Q: What does HSE06 give for an I_Se center in Cs2AgNbSe4 (C2/c) (1/16 substitution)?
A: The lattice parameter along the a axis is 6.245 Å, the b is 14.95 Å, the lattice constant c is 25.92 Å, the mean dopant-site bond length (CN = 2) is 3.007 Å and the relative change in volume per atom is 2.102 %.

Q: What does r2SCAN give for Ag substituting for Rh in MgFeRhPt (F-43m) (1 in 8)?
A: The lattice parameter along the a axis is 6.134 Å, the mean dopant-site bond length (CN = 8) is 2.694 Å and the relative change in volume per atom is 0.994 %.

Q: What does r2SCAN give for La2Cu3ZnAl4 (P-4m2)?
A: The lattice parameter along the a axis is 4.295 Å and the lattice constant c is 10.29 Å.

Q: What does r2SCAN give for TaMo4CN4 (P3m1)?
A: The lattice parameter along the a axis is 2.893 Å and the lattice constant c is 14.17 Å.

Task: estimate the r2SCAN result for a Mn_Ir center in IrPtTe6 (R-3) (1/4 substitution).
Answer: lattice parameter along the a axis 6.630 Å, lattice constant c 16.27 Å, mean dopant-site bond length (CN = 6) 2.656 Å and relative change in volume per atom 0.566 %

Q: What does r2SCAN give for a vanadium atom occupying a Ti lattice site in Ti2Al5 (I4/mmm) (1/10 substitution)?
A: The lattice parameter along the a axis is 2.821 Å, the lattice constant c is 28.26 Å, the mean dopant-site bond length (CN = 12) is 2.818 Å and the relative change in volume per atom is -0.740 %.

Q: What does r2SCAN+rVV10 give for Nb substituting for Ge in Tl2GeS3 (P-1) (1 in 6)?
A: The lattice parameter along the a axis is 6.727 Å, the b is 6.689 Å, the lattice constant c is 8.436 Å, the mean dopant-site bond length (CN = 4) is 2.324 Å and the relative change in volume per atom is 1.240 %.

Q: What does r2SCAN give for Sb substituting for Mo in A15 Mo3Ge (Pm-3n) (1 in 24)?
A: The lattice parameter along the a axis is 4.962 Å, the mean dopant-site bond length (CN = 14) is 2.935 Å and the relative change in volume per atom is 1.700 %.

Q: What does HSE06 give for BaCa2Ti2H14 (I4/mmm)?
A: The lattice parameter along the a axis is 5.192 Å and the lattice constant c is 13.59 Å.

Task: estimate the PBEsol result for a Cr_Al center in aluminum diboride (P6/mmm) (4.17% Cr-doped).
Answer: lattice parameter along the a axis 2.993 Å, lattice constant c 3.247 Å, mean dopant-site bond length (CN = 12) 2.358 Å and relative change in volume per atom -0.732 %

Q: What does r2SCAN give for NbW2 (P-3m1)?
A: The lattice parameter along the a axis is 4.529 Å, the lattice constant c is 5.561 Å, the density is 15.49 g/cm^3, the avg. NN distance r_NN is 2.759 Å and the shortest interatomic contact is 2.743 Å.

Q: What does r2SCAN give for a Hg_Ga center in Cu2GaAlTe4 (I-4) (1/4 substitution)?
A: The lattice parameter along the a axis is 6.035 Å, the lattice constant c is 12.14 Å, the mean dopant-site bond length (CN = 4) is 2.799 Å and the relative change in volume per atom is 0.991 %.